Calculated properties

| Formula | Space group | Method | Remark | Energy of mixing from La2MnCoSn2 and La2MnFeSn2 in the P-4m2 structure [meV/atom] |
|---|---|---|---|---|
| CoFeLa₄Mn₂Sn₄ | I4̄2m, No. 121 | DFT-PBE | doubtful: the cell and its end members may not have kept one structure | -2.810 |